Computed values

Within DD-PBE0 on HSE06 geometries, the point defect Cᵢ in α-alumina [R3̄c] (charge +1, spin 1/2, about C1 symmetry, nucleus: Al with 5 O at 1.80 to 2.06 Å and 1 C at 1.86 Å, 1.86 Å from the atom with the most spin) (remark: this charge is never the stable one; the isotropic part lacks core polarization) is found to have an a_iso(²⁷Al) of -25.8 MHz and a b(²⁷Al) = (A∥ − A_iso)/2 of 2.95 MHz. Within DFT-HSE06, the point defect Cᵢ in AlN (aluminum nitride) (charge +1, spin 1/2, about Cs symmetry, nucleus: Al with 4 N at 1.84 to 1.91 Å, 1.91 Å from the atom with the most spin) (remark: the isotropic part lacks core polarization) is found to have an a_iso(²⁷Al) of -9.05 MHz and a b(²⁷Al) = (A∥ − A_iso)/2 of 0.76 MHz.